First-principles data

Calculations on the reaction O-Ta(NMe2)4* + H2O → O-Ta(NMe2)3(OH)* + HNMe2 (co-reactant's ligand exchange; following O-H* + Ta(NMe2)5 → O-Ta(NMe2)4* + HNMe2; the grafted Ta is bonded to one O of the surface) on hydroxylated (0001) surface of hexagonal La₂O₃ with 10.0 OH groups per nm² (1.20 nm² simulation cell) with r2SCAN+rVV10 yield a length of the new Ta-O bond in the product of 2.01 Å.